According to r²SCAN+rVV10, CuSbS2(001)/tetragonal PbTiO3(100) has a work of separation of 0.549 J/m², a shortest distance across of 1.98 Å and an interface dipole of 0.462 eV.
At the HSE06 with r²SCAN's spin-orbit shift level, monolayer PtSSe stacked on monolayer WSe2 shows a computed lower sheet's gap of 1.72 eV and a computed upper sheet's gap of 2.11 eV.
At the r²SCAN+rVV10 with HSE06 band edges level, Ag(111)/K3Sb(0001) (remark: this method failed a lab check: a barrier's change between two metals on one substrate) shows an electron barrier of 0.235 eV and a hole barrier of 0.633 eV.
According to r²SCAN+rVV10, Co2Si(101)/Y2O3(110) has a shortest distance across of 1.68 Å and an interface dipole of 2.70 eV.